Simulation summary

RbLaF4 (Pnma) by DFT-r2SCAN → Bader partial charge averaged over Rb sites 0.90 e, Bader partial charge averaged over La sites 2.37 e, Bader partial charge averaged over F sites -0.82 e
La2Pd4SbAs3 (P-4m2) by DFT-r2SCAN → Bader partial charge averaged over La sites 1.64 e, Bader partial charge averaged over Pd sites -0.51 e, Bader partial charge averaged over Sb sites 0.09 e, Bader partial charge averaged over As sites -0.44 e
K2NaTlBr6 (P21/c) by r²SCAN+rVV10 → Bader partial charge averaged over K sites 0.85 e, Bader partial charge averaged over Na sites 0.87 e, Bader partial charge averaged over Tl sites 1.18 e, Bader partial charge averaged over Br sites -0.63 e
Y3CSe2 (Immm) by DFT-r2SCAN → Bader partial charge averaged over Y sites 1.78 e, Bader partial charge averaged over C sites -2.35 e, Bader partial charge averaged over Se sites -1.50 e